First-principles data

When hcp Y (space group P63/mmc) is calculated with PBEsol, the elastic constant C13 is 24.18 GPa, the elastic constant C33 is 83.42 GPa, the elastic constant C44 is 25.91 GPa, the Poisson's ratio (Hill average) is 0.239, the longitudinal speed of sound in a polycrystal is 4.061 km/s and the transverse speed of sound in a polycrystal is 2.377 km/s. As measured, it has a C13 of 21 GPa (hcp, single crystal, 350 K), a C33 of 76.9 GPa, a C44 of 24.31 GPa (hcp, single crystal, 300 K, adiabatic), a Poisson's ratio of 0.258 (hcp), a longitudinal speed of sound of 4280 m/s (α) and a transverse speed of sound of 2420 m/s, or 2.42 km/s (α).
We ran r2SCAN on WMoC (space group No. 160) and found that its elastic constant C13 is 226.0 GPa, its elastic constant C33 is 544.8 GPa, its elastic constant C44 is 109.9 GPa, its Drude plasma energy (mean over directions) is 6.266 eV, its Drude plasma energy (in the basal plane) is 6.679 eV and its Drude plasma energy (along c) is 5.347 eV.